formula & space group & case & functional & remark & result & measured \\
\hline
Hf$_3$TiC$_2$N$_2$ & R3m & - & PET-OMAD-S (machine-learned potential) & - & bulk modulus B 243 GPa & - \\
Hf$_3$ZrN$_4$ & Pm-3m & - & DFT-PBEsol & - & bulk modulus B 287 GPa & - \\
In$_2$PAs & R-3m & - & WC+SOC & - & electronic density of states near the Fermi level (within about 0.2 eV) 0.529 states/eV per atom; average Fermi velocity 6.927 10⁵ m/s & - \\
Co$_5$Ge$_2$Si$_3$ & P4/mmm & - & DFT-PBEsol & - & cell volume per atom 11.0 Å3/atom & - \\
AlSc$_4$N$_5$ & I4/m & - & hybrid DFT (HSE06) & - & calculated minimum direct energy gap 2.268 eV & - \\
CsCl-type RuSi & Pm-3m & neutral C interstitial, 32-atom cell, Si-rich & PET-MAD-S 1.6 (machine-learned potential) & - & energy of formation 3.18 eV & - \\
In2AsBr3 & P4/mmm & - & DFT-PBEsol & - & electronic density of states near the Fermi level (within about 0.4 eV) 0.469 states/eV per atom & - \\
ZrSnS$_4$ & P2/m & 2D sheet, 3L & r²SCAN+D3(BJ) & - & ionization potential 6.89 eV & - \\
PtSSe & C2/m & - & DFT-PBE & - & electronic density of states near the Fermi level (within about 0.4 eV) 0.192 states/eV per atom & - \\
Sc$_3$AlN$_4$ (11-20) surface & R-3m & 6.2 Å thick layer & DFT (r2SCAN) & - & calculated minimum direct energy gap 1.856 eV & - \\
RuO$_2$ & Pa-3 & point defect v$_{Ru}^{0}$, supercell size: 24 atoms, chemical potential limit: O-rich & MACE-MPA-0 (machine-learned potential) & - & energy of formation -0.40 eV & - \\
Hf$_2$ZrS$_6$ & R-3 & 2D sheet, 2L & optB88-vdW & - & electron affinity (EA) 5.54 eV & - \\
VHfS$_4$ & P2/m & 2D sheet, layer number N = 1 & hybrid DFT (HSE06) & - & magnetic moment 0.17 μB/atom & - \\
NiAg3Al6 & P-3m1 & - & DFT (r2SCAN) & - & cell volume per atom 16.5 Å3/atom & - \\
AgSbBr$_4$ & P2/m & 2D sheet, layer number N = 1 & PBE+D3(BJ) & - & conduction-band effective mass 0.44 mₑ & - \\
KBa$_4$Sb$_3$O & Fmmm & - & r²SCAN+D3(BJ) & - & calculated largest E$_g$ near the Fermi energy 1.306 eV; calculated E$_{gap}$ (HOMO-LUMO) 1.306 eV & - \\
BiVS$_2$Se$_2$ & Pm & 2D sheet, layer number N = 1 & PBE+D3(BJ) & - & WF 5.47 eV & - \\
MgFeB$_4$ & P6/mmm & - & DFT-PBE & doubtful; without LO-TO splitting & highest optical phonon frequency at Γ 649 cm^-1 & - \\
Mg$_2$Zn$_4$S$_3$Te$_3$ & Cm & - & HSE06@PBE & - & calculated VBM–CBM gap 1.51 eV & - \\
ordered Rb$_{0.5}$K$_{1.5}$SeBr$_{3}$Cl$_{3}$ & No. 160 & - & r²SCAN+D3(BJ) & - & cell volume per atom 29.0 Å3/atom & - \\
LaNbO4 & I41/a & (001) surface, 11.5 Å film & SCAN & - & ionization potential 7.18 eV & - \\
Pd$_2$Ni$_3$ (110) surface & I4/mmm & 3.8 Å thick layer & DFT-PBE & - & electronic density of states near the Fermi level (within about 0.2 eV) 1.698 states/eV per atom; spin polarization ratio near the Fermi energy -69.67 %; highest spin magnetic moment among all atomic sites 0.828 μB & - \\
Li$_2$NbBiO$_6$ & R-3 & - & PBE0@PBE & - & calculated VBM–CBM gap 3.34 eV & - \\
spinel MgRh2O4 & Fd-3m & Zn substituting for Mg, 1 in 4 & MACE-MPA-0 (machine-learned potential) & - & energy of substitution 2.42 eV & - \\
IrPtSi$_2$ (010) surface & P2$_1$/m & 3.6 Å thick layer & DFT-PBE & - & mean distance to the closest neighbouring atom 2.368 Å; film thickness (nucleus to nucleus) 2.433 Å; minimum interatomic distance 2.356 Å & - \\
Al$_5$GaTe$_2$Se$_4$ & - & 2D sheet & DFT-PBEsol & - & directionally averaged hole effective mass (harmonic mean) 0.251 mₑ & - \\
rocksalt ScN (110) surface & - & 9.6 Å thick layer & DFT-PBE & - & surface formation energy 2.60 J m⁻² & - \\
NbS$_2$ & P6$_3$/mmc & 2D sheet, layer number N = 1 & WC & - & WF 6.15 eV & - \\
MnBi$_2$Se$_2$Te$_2$ & P1 & - & rVV10 & - & lattice parameter a 4.250 Å; length of lattice vector b 4.257 Å; c lattice constant 13.54 Å & - \\
C49 HfSi$_2$ (100) surface & - & 9.1 Å thick layer & DFT-PBEsol & - & WF 4.60 eV & HfSi2 (Cmcm): work function 4.51 eV (298 K) \\
Cd$_5$S$_2$SeTe$_2$ (11-20) surface & R3m & 4.3 Å thick layer & DFT-PBEsol & - & mean distance to the closest neighbouring atom 2.566 Å; film thickness (nucleus to nucleus) 3.136 Å; minimum interatomic distance 2.446 Å & - \\
SnGe$_3$Si$_2$N$_8$ & Pm & - & PET-MAD-S 1.6 (machine-learned potential) & - & cell volume per atom 12.3 Å3/atom & - \\